Calculated properties

elementary step RuH(PF2)2(PF3)2* + * → RuH(PF2)2(PF3)* + PF3* on Ru(0001)
functional: harmonic transition-state theory on rev-vdW-DF2
remark: this method missed its lab check on barriers; a bond is so stretched that an adsorbate may be little more than its pieces; the barrier may be far too high, as the path may not begin at the reactant's lowest pose; the path may not begin at the reactant's pose
log10 of the rate constant of the forward reaction in s⁻¹ at 200 °C: 7.4
log10 of the rate constant of the forward reaction in s⁻¹ at 300 °C: 8.3
log10 of the rate constant of the forward reaction in s⁻¹ at 400 °C: 8.8